| crystal | system | method | remark | H-C distance at the transition state (a bond that the reaction forms) [Å] | Al-O distance at the transition state (a bond that the reaction forms) [Å] | O-H distance at the transition state (a bond that the reaction breaks) [Å] | Al-C distance at the transition state (a bond that the reaction breaks) [Å] | lower bound on the transition state's imaginary frequency [cm-1] |
|---|---|---|---|---|---|---|---|---|
| dried amorphous SiO2, with strained, exposed Si and 1.4 free OH per nm² | reaction O-H* + AlMe3 → O-AlMe2* + CH4 (first ligand exchange), 1.45 nm² cell | r2SCAN+rVV10 | one patch of a glass that a learned potential made | 1.57 | 1.93 | 1.12 | 2.09 | 839 |